DFT results

α-Mn2O3 in Ia-3, cubic; DFT (PBEsol); net magnetic moment 1.60 μB/atom
SnMnSb in Fddd, orthorhombic; DFT (PBE); net magnetic moment 0.89 μB/atom
Mn3Cd2O8 in C2/m, monoclinic, under biaxial strain of -3% in the (010) plane; DFT-LDA; net magnetic moment 0.69 μB/atom
VTiHf2O8 in C2/m, monoclinic, under biaxial strain of -0.8% in the (001) plane; DFT (PBEsol); net magnetic moment 0.08 μB/atom
FeRuBr6, 2D sheet, +1.6% in-plane biaxial strain; DFT (PBE); net magnetic moment 0.75 μB/atom
Pt6FeMn in I4/mmm, tetragonal; r2SCAN meta-GGA; net magnetic moment 0.00 μB/atom
AlFeBi2O6 in R3, rhombohedral, under biaxial strain of +2.4% in the (11-20) plane; DFT (PBE); net magnetic moment 0.50 μB/atom
RbCrNb2O7 in Pmc21; r2SCAN meta-GGA; net magnetic moment 0.27 μB/atom